Simulation summary

With DFT (PBEsol), we obtain for a neutral Zr vacancy in HfZrSe2Te2 (space group P2/m) (24-atom cell, from the pure elements) a formation enthalpy of 5.21 eV.

With DFT (PBEsol), we obtain for K3NaTe2O8 (space group No. 164) a cell volume per atom of 17.5 A^3/atom.

Calculations on a (11-20)-oriented surface of CdZn (space group No. 187) (t_film = 5.8 Å) with PW91 yield a density of states within about 0.2 eV of the Fermi energy of 0.452 states/eV per atom.

With DFT (PBE), we obtain for a (11-20)-oriented surface of AuCuSnBi (space group No. 156) (t_film = 8.9 Å) an E_surf of 0.54 J m⁻².

Calculations on the (111) surface of K (space group Im-3m) (16.8 Å film) with PBE+D2 (remark: doubtful: it includes the strain energy of another functional's geometry) yield an E_surf of 0.15 J m⁻². Measurements on K (Im-3m) find a mean surface energy of 0.12 J/m².

With DFT (PBE), we obtain for the (0001) surface of K3P (space group P63/mmc) (10.1 Å film) a CBM depth below vacuum of 1.84 eV.

Calculations on a neutral missing Se atom (VSe) (next to 3 Ga) in a sheet of InGaSe2 (supercell of 36 atoms at an in-plane biaxial strain of +2%) with HSE06@PBE (remark: doubtful) yield an ionisation energy of 5.70 eV.

Calculations on GeSb2Te4 (space group No. 166) with DFT (PBE) yield a density of states within about 0.4 eV of the Fermi energy of 0.477 states/eV per atom.